Calculated properties

tetragonal LaYO2H2 in P-4m2, tetragonal, 1 + 1 superlattice by PBEsol → volume per atom 13 Å3/atom
trigonal CoBi2O6 in P-31m, trigonal by HSE06 → volume per atom 13 Å3/atom
orthorhombic LaCaNiCu in Amm2, orthorhombic by r²SCAN → volume per atom 23 Å3/atom
BaVF6 in R-3m by PBEsol → volume per atom 14 Å3/atom
monoclinic PbGeSTe in Cm, monoclinic by LDA → volume per atom 25 Å3/atom
trigonal TiP2O6F2 in P-3m1, trigonal, +0.75% biaxial strain in the (0001) plane by rVV10 → volume per atom 13 Å3/atom
rhombohedral Hg5SSe3Te in R3m, rhombohedral by LDA → volume per atom 29 Å3/atom
rhombohedral Mg2AsH in R-3m, rhombohedral by r²SCAN → volume per atom 16 Å3/atom
rhombohedral Cs3K2AgSb2 in R-3m, rhombohedral, -3% biaxial strain in the (0001) plane by TPSSh → volume per atom 41 Å3/atom
tetragonal CdSb2 in I4122, tetragonal, -1.5% biaxial strain in the (110) plane by SG4 → volume per atom 30 Å3/atom
tetragonal TaNbCu3In3 in P4mm, tetragonal by HSE06 → volume per atom 17 Å3/atom
monoclinic Cd2Zn2S3Se in Pm, monoclinic by PBEsol → volume per atom 23 Å3/atom